At the CCSD(T)//ωB97X-D3(BJ) level, H atom elimination from GaHBr$_2$ upon gas-phase electron capture to leave the GaBr$_2$⁻ anion (remark: not checked against measurements) shows a thermodynamic threshold energy at 0 K of 0.06 eV.

At the r2SCAN-D4//ωB97X-D3(BJ) level, dissociative electron capture by Co(SiH$_3$)(CO) in the gas phase giving Co(CO) + SiH$_3$⁻ (remark: not checked against measurements) shows a thermodynamic threshold energy at 0 K of 1.26 eV.